fcc gold, zirconium on a lattice site | r²SCAN (remark: the same calculation in PBEsol missed its lab check) | relaxation volume 3.6 Å³ | slope of the formation energy with tensile biaxial strain in the (111) plane -19 meV/% | slope of the formation energy with tensile strain under uniaxial stress along [100] -2 meV/%
zinc-blende ZnS, hydrogen–silver defect pair (H_{i}–Ag_{Zn}), most stable geometry for each charge state | DD-r2SCAN (remark: not checked against measurements) | relaxation volume (charge +1, Fermi level at the valence band top) 17.4 Å³ | relaxation volume (charge +1, Fermi level at the conduction band bottom) 27.2 Å³ | slope of the formation energy with tensile biaxial strain in the (001) plane (charge +1, Fermi level at the valence band top, minimum over orientations) -100 meV/% | slope of the formation energy with tensile biaxial strain in the (001) plane (charge +1, Fermi level at the valence band top, maximum over orientations) -54 meV/% | slope of the formation energy with tensile strain under uniaxial stress along [110] (charge +1, Fermi level at the valence band top, minimum over orientations) -69 meV/% | slope of the formation energy with tensile strain under uniaxial stress along [110] (charge +1, Fermi level at the valence band top, maximum over orientations) -8 meV/%
α-Al2O3 (R-3c), Zn on Al's site next to a vacancy of O, in its lowest form at each charge | HSE06 (remark: not checked against measurements) | relaxation volume (charge 0) 3.4 Å³
zinc-blende InP (F-43m), Bi on In's site, in its lowest form at each charge | DD-r2SCAN | relaxation volume (charge 0) 15.2 Å³ | slope of the formation energy with tensile biaxial strain in the (001) plane (charge 0) -61 meV/% | slope of the formation energy with tensile strain under uniaxial stress along [110] (charge 0) -30 meV/%